Q: What does r2SCAN meta-GGA give for rhombohedral Fe2(NH3)2N3H3 (space group #155)?
A: The net moment is 0.00 μB per atom.

Task: estimate the r2SCAN meta-GGA result for monoclinic VBN2 (space group #12).
Answer: net moment 0.00 μB per atom

Q: What does r2SCAN meta-GGA give for rhombohedral Ti4Ta3N7 (space group #146)?
A: The net moment is 0.00 μB per atom.

Q: What does r2SCAN+rVV10 give for monoclinic Cs2RbTe2 (space group #12)?
A: The net moment is 0.00 μB per atom.

Q: What does r2SCAN meta-GGA give for Pb5Ge3O11 (space group P-6)?
A: The net moment is 0.00 μB per atom.

Q: What does r2SCAN meta-GGA give for Cs4Mn3F13 (space group P4/mmm)?
A: The net moment is 0.60 μB per atom.

Q: What does DFT (PBE) give for tetragonal Ti5W4Os3Cu6 (space group #99)?
A: The net moment is 0.00 μB per atom.

Q: What does r2SCAN meta-GGA give for tetragonal Na2MnP (space group #129)?
A: The net moment is 0.00 μB per atom.

Task: estimate the r2SCAN meta-GGA result for K3AgO (space group Pm-3m).
Answer: net moment 0.00 μB per atom

Task: estimate the r2SCAN+D4 result for tetragonal N4S4F4 (space group #114).
Answer: net moment 0.00 μB per atom

Q: What does DFT (PBE) give for hexagonal U3MnSb5 (space group #193)?
A: The net moment is 1.22 μB per atom.

Task: estimate the r2SCAN meta-GGA result for BaFeAlH6 (space group P312).
Answer: net moment 0.00 μB per atom

Task: estimate the r2SCAN meta-GGA result for orthorhombic Ta3MnNi2Si3 (space group #38) (remark: the magnetic order is undecided).
Answer: net moment 0.19 μB per atom

Task: estimate the r2SCAN meta-GGA result for cubic LiHfPtIn (space group #216).
Answer: net moment 0.00 μB per atom

Q: What does r2SCAN+rVV10 give for Na2PdBr5 (space group P1)?
A: The net moment is 0.00 μB per atom.

Q: What does r2SCAN meta-GGA give for tetragonal Li2CoF6 (space group #136)?
A: The net moment is 0.00 μB per atom.

Task: estimate the r2SCAN meta-GGA result for tetragonal Y2MnCoSi2 (space group #129).
Answer: net moment 0.00 μB per atom

Task: estimate the r2SCAN meta-GGA result for YZr3N4 (space group P4/mmm).
Answer: net moment 0.00 μB per atom

Q: What does r2SCAN+U give for hexagonal FeSc2GaO6 (space group #187)?
A: The net moment is 0.00 μB per atom.

Task: estimate the r2SCAN+U result for rhombohedral VTcF6 (space group #148).
Answer: net moment 0.00 μB per atom

Task: estimate the DFT (PBEsol) result for orthorhombic KAuS2 (space group #47).
Answer: net moment 0.00 μB per atom

Task: estimate the r2SCAN meta-GGA result for rhombohedral Ca3CoNi8 (space group #166).
Answer: net moment 0.37 μB per atom

Task: estimate the HSE06 hybrid DFT result for monoclinic LiBe(SO4)F (space group #5).
Answer: net moment 0.00 μB per atom

Task: estimate the r2SCAN meta-GGA result for Li3PS4 (space group I41).
Answer: net moment 0.00 μB per atom